We ran r2SCAN meta-GGA on Ga2AlB2As5 [P1] and found that its hole mass (harmonic mean over directions) is 0.205 m_e and its energy relative to the Cm order with 42% unlike pairs is -2.669 meV/atom.